DFT results

formula, case, functional, r(Mo–O_leaving) [Å], magnitude of the imaginary vibrational frequency [cm⁻¹], molybdenum–fluorine separation along the forming bond [Å], entering group–reaction centre–leaving group angle [deg]
TS2 for Mo–O bond cleavage in MoO2(OH)-OMoO2OH (MoO3 cluster model) by aqueous HF2⁻, "no further explicit waters, etchant at 1 mol/L, a path on which the metal first binds the new group; at this point: Mo-F forms, Mo-O breaks and H transfer", B3LYP-D4/C-PCM, 2.393, 290, 2.370, 83